{"formula": "BiSb₃Se₂Te₄", "sg": "Cm", "case": "biaxial ε_∥ = -0.8%, (001) plane", "xc": "GGA-PBEsol", "volume per atom [Å3/atom]": 30.3}